Al5As3Se3 (Pmm2) was studied in PET-MAD-S 1.6 (machine-learned potential), where its bulk modulus equals 49 GPa.
ThSeF2 (Pmmn, orthorhombic) (lattice parameters set to ThSF2 values) was studied in HSE06, where its mean distance to the nearest neighbour equals 2.527 Å and its mean distance from the Se site to its 16 nearest neighbours equals 3.190 Å.